Q: What does transition-state theory on optB88-vdW//r2SCAN+rVV10 give for methylsilane adsorbed on Si(100) (2×1) reconstructed surface with every dimer atom capped by one Cl (A = 1.18 nm² per cell) (remark: not checked against measurements)?
A: The log10(k_des/s⁻¹) for molecular desorption at 150 °C is 12.6 and the log10(k_des/s⁻¹) for molecular desorption at 250 °C is 13.0.

Q: What does transition-state theory on optB88-vdW//r2SCAN+rVV10 give for MoO2Cl2 adsorbed on a full inhibitor layer of acetylacetone (enol) (bound by Hacac + OH* → C5H7O2* + H2O; 3.0 per nm²) on hydroxylated (-111) surface of monoclinic ZrO2, with 4.5 bridging OH groups per nm² (A = 1.33 nm² per cell) (remark: not checked against measurements; with estimated vibrations)?
A: The log10(k_des/s⁻¹) for molecular desorption at 250 °C is 11.7.

Task: estimate the transition-state theory on HSE06-D3(BJ)//r2SCAN+rVV10 result for H2 adsorbed on model SiOCH surface (methylated a-SiO2, 2.8 Si-CH3 and 1.4 OH per nm²) bearing O-MoCl4* formed from O-H* and MoCl5 with release of HCl (A = 1.45 nm² per cell) (remark: not checked against measurements; one patch of a glass that a learned potential made; the reference surface relaxed to a lower form; the slab may have a lower form).
Answer: log10(k_des/s⁻¹) for molecular desorption at 150 °C 12.3, log10(k_des/s⁻¹) for molecular desorption at 250 °C 12.2, log10(k_des/s⁻¹) for molecular desorption at 350 °C 12.1 and log10(k_des/s⁻¹) for molecular desorption at 450 °C 12.0

Q: What does transition-state theory on rev-vdW-DF2//r2SCAN+rVV10 give for bis(ethylcyclopentadienyl)ruthenium adsorbed on a full inhibitor layer of (dimethylamino)trimethylsilane (bound by SiMe3(NMe2) + H* → SiC3H9* + C2H7N; 2.8 per nm²) on Cu2O(100) slab with 5.6 bridge-bonded OH per nm² (native Cu oxide model) (A = 1.43 nm² per cell) (remark: not checked against measurements; with estimated vibrations)?
A: The log10(k_des/s⁻¹) for molecular desorption at 150 °C is 12.0.

Q: What does transition-state theory on r2SCAN+rVV10 give for H2 adsorbed on a-Si3N4 (NH2: 4.3 nm⁻², NH: 4.3 nm⁻²) after Mo(cht)(CO)3(g) → Mo(cht)(CO)2(ads) + CO(g) (A = 1.16 nm² per cell) (remark: not checked against measurements; one patch of a glass that a learned potential made; the slab has a lower form)?
A: The log10(k_des/s⁻¹) for molecular desorption at 450 °C is 13.1.

Task: estimate the transition-state theory on r2SCAN+rVV10 result for tetrakis(dimethylamido)molybdenum adsorbed on a full inhibitor layer of (dimethylamino)trimethylsilane (bound by SiMe3(NMe2) → SiC5H14N* + ½ H2; 2.0 per nm²) on bare tungsten(110) (A = 1.48 nm² per cell) (remark: not checked against measurements; with estimated vibrations).
Answer: log10(k_des/s⁻¹) for molecular desorption at 150 °C 12.9

Q: What does transition-state theory on rev-vdW-DF2//r2SCAN+rVV10 give for (1-ethyl-1,4-cyclohexadiene)(ethylbenzene)ruthenium adsorbed on a full inhibitor layer of bis(dimethylamino)dimethylsilane (bound by SiMe2(NMe2)2 → SiC4H12N* + C2H6N*; 1.1 per nm²) on clean (100)-oriented TiN surface (A = 1.78 nm² per cell) (remark: not checked against measurements; its electronic state is in doubt; with estimated vibrations)?
A: The log10(k_des/s⁻¹) for molecular desorption at 150 °C is 12.3.

Task: estimate the transition-state theory on optB88-vdW//r2SCAN+rVV10 result for tricarbonyl(trimethylenemethane)ruthenium adsorbed on a full inhibitor layer of aniline (bound by aniline + OH* → C6H6N* + H2O; 3.8 per nm²) on disordered RuO2 layer on Ru(0001), with 3.8 OH per nm² (a model of ruthenium's native oxide) (1.57 nm² cell) (remark: not checked against measurements; its electronic state is in doubt; one patch of a glass that a learned potential made; with estimated vibrations).
Answer: log10(k_des/s⁻¹) for molecular desorption at 150 °C 11.1 and log10(k_des/s⁻¹) for molecular desorption at 250 °C 12.3

Q: What does transition-state theory on optB88-vdW//r2SCAN+rVV10 give for tricarbonyl(trimethylenemethane)ruthenium adsorbed on a full inhibitor layer of acetic acid (bound by AcOH + OH* → C2H3O2* + H2O; 5.4 per nm²), less one molecule per cell, on amorphous Al2O3 surface bearing 7.2 OH groups per nm² (A = 1.11 nm² per cell) (remark: not checked against measurements; one patch of a glass that a learned potential made; the reference layer relaxed to a lower form; the slab has a lower form; with estimated vibrations)?
A: The log10(k_des/s⁻¹) for molecular desorption at 150 °C is 9.7, the log10(k_des/s⁻¹) for molecular desorption at 250 °C is 11.2 and the log10(k_des/s⁻¹) for molecular desorption at 350 °C is 12.2.

Q: What does transition-state theory on rev-vdW-DF2//r2SCAN+rVV10 give for HfI4 adsorbed on a full inhibitor layer of butanethiol (bound by BuSH → C4H9S* + ½ H2; 6.1 per nm²), less one molecule per cell, on bare copper(111) (A = 1.48 nm² per cell) (remark: not checked against measurements; with estimated vibrations)?
A: The log10(k_des/s⁻¹) for molecular desorption at 150 °C is 12.5.

Q: What does transition-state theory on optB88-vdW//r2SCAN+rVV10 give for GaCl3 adsorbed on a full inhibitor layer of butanethiol (bound by BuSH → C4H9S* + ½ H2; 5.9 per nm²) on bare molybdenum(110) (A = 1.54 nm² per cell) (remark: not checked against measurements; with estimated vibrations)?
A: The log10(k_des/s⁻¹) for molecular desorption at 150 °C is 11.6, the log10(k_des/s⁻¹) for molecular desorption at 250 °C is 12.5 and the log10(k_des/s⁻¹) for molecular desorption at 350 °C is 13.1.

Task: estimate the transition-state theory on optB88-vdW//r2SCAN+rVV10 result for (1-ethyl-1,4-cyclohexadiene)(ethylbenzene)ruthenium adsorbed on a full inhibitor layer of 3-hexyne (bound by hexyne → C6H9* + ½ H2; 3.2 per nm²), less one molecule per cell, on bare ruthenium(0001) (A = 1.57 nm² per cell) (remark: not checked against measurements; with estimated vibrations).
Answer: log10(k_des/s⁻¹) for molecular desorption at 150 °C 10.2, log10(k_des/s⁻¹) for molecular desorption at 250 °C 11.9 and log10(k_des/s⁻¹) for molecular desorption at 350 °C 13.1

Q: What does transition-state theory on optB88-vdW//r2SCAN+rVV10 give for a full inhibitor layer of aniline (bound by aniline → aniline*) on bare Ir(111) (1.59 nm² cell, 1.3 molecules per nm²) (remark: r2SCAN+rVV10 missed its lab check on layers' densities and losses; one more molecule would fit)?
A: The log10(k_des/s⁻¹) for molecular desorption at 150 °C is 0.6, the log10(k_des/s⁻¹) for molecular desorption at 250 °C is 4.4, the log10(k_des/s⁻¹) for molecular desorption at 350 °C is 7.0 and the log10(k_des/s⁻¹) for molecular desorption at 450 °C is 8.8.

Task: estimate the transition-state theory on optB88-vdW//r2SCAN+rVV10 result for HfCl4 adsorbed on H-terminated 4H-SiC(0001) (one H per surface Si atom) (A = 0.98 nm² per cell) (remark: not checked against measurements; on the hexagonally stacked one of this polytype's two terraces).
Answer: log10(k_des/s⁻¹) for molecular desorption at 150 °C 12.1 and log10(k_des/s⁻¹) for molecular desorption at 250 °C 12.9

Task: estimate the transition-state theory on rev-vdW-DF2//r2SCAN+rVV10 result for tricarbonyl(trimethylenemethane)ruthenium adsorbed on a full inhibitor layer of acetic acid (bound by AcOH + OH* → C2H3O2* + H2O; 3.4 per nm²) on amorphous WO3 surface bearing 4.1 OH groups per square nanometer, a model of the native oxide on W metal (A = 1.46 nm² per cell) (remark: not checked against measurements; one patch of a glass that a learned potential made; with estimated vibrations).
Answer: log10(k_des/s⁻¹) for molecular desorption at 150 °C 12.5

Q: What does transition-state theory on optB88-vdW//r2SCAN+rVV10 give for a full inhibitor layer of pyridine (bound by pyridine → pyridine*) on wurtzite CoO(0001) with 5.7 bridging OH per nm² (a model of cobalt's native oxide) (1.40 nm² cell, 2.8 molecules per nm²) (remark: r2SCAN+rVV10 missed its lab check on layers' densities and losses; this layer may not form; this method nearly closes the oxide's gap)?
A: The log10(k_des/s⁻¹) for molecular desorption at 150 °C is -1.8, the log10(k_des/s⁻¹) for molecular desorption at 250 °C is 1.8, the log10(k_des/s⁻¹) for molecular desorption at 350 °C is 4.2 and the log10(k_des/s⁻¹) for molecular desorption at 450 °C is 5.9.

Task: estimate the transition-state theory on rev-vdW-DF2//r2SCAN+rVV10 result for tetrakis(dimethylamido)hafnium adsorbed on a full inhibitor layer of trimethoxy(phenyl)silane (bound by SiPh(OMe)3 + H* → SiC8H11O2* + CH4O; 2.5 per nm²) on amorphous HfO2 surface bearing 6.7 OH groups per nm² (A = 1.19 nm² per cell) (remark: not checked against measurements; one patch of a glass that a learned potential made; with estimated vibrations).
Answer: log10(k_des/s⁻¹) for molecular desorption at 150 °C 12.0

Q: What does transition-state theory on HSE06-D3(BJ)//r2SCAN+rVV10 give for methylsilane adsorbed on Si0.5Ge0.5(100)-(2×1) slab with one H adsorbed on each atom of the surface dimers (A = 1.22 nm² per cell) (remark: not checked against measurements; one random arrangement of the alloy)?
A: The log10(k_des/s⁻¹) for molecular desorption at 150 °C is 11.7, the log10(k_des/s⁻¹) for molecular desorption at 250 °C is 12.4, the log10(k_des/s⁻¹) for molecular desorption at 350 °C is 12.8 and the log10(k_des/s⁻¹) for molecular desorption at 450 °C is 13.0.

Q: What does transition-state theory on optB88-vdW//r2SCAN+rVV10 give for bis(ethylcyclopentadienyl)ruthenium adsorbed on a full inhibitor layer of butanal (bound by butanal → C4H7O* + ½ H2; 6.1 per nm²), less one molecule per cell, on bare cobalt(0001) (A = 1.47 nm² per cell) (remark: not checked against measurements; the reference layer relaxed to a lower form; with estimated vibrations)?
A: The log10(k_des/s⁻¹) for molecular desorption at 150 °C is 11.1 and the log10(k_des/s⁻¹) for molecular desorption at 250 °C is 12.5.

Task: estimate the transition-state theory on optB88-vdW//r2SCAN+rVV10 result for PCl3 adsorbed on Ge(100)-(2×1), with one H on each dimer atom (1.28 nm² cell) (remark: not checked against measurements).
Answer: log10(k_des/s⁻¹) for molecular desorption at 150 °C 12.6

Task: estimate the transition-state theory on rev-vdW-DF2//r2SCAN+rVV10 result for tetrakis(dimethylamido)hafnium adsorbed on a full inhibitor layer of butanethiol (bound by BuSH + OH* → C4H9S* + H2O; 3.1 per nm²), less one molecule per cell, on amorphous Ta2O5 with 4.7 OH per nm² (1.27 nm² cell) (remark: not checked against measurements; one patch of a glass that a learned potential made; the slab has a lower form; with estimated vibrations).
Answer: log10(k_des/s⁻¹) for molecular desorption at 150 °C 11.5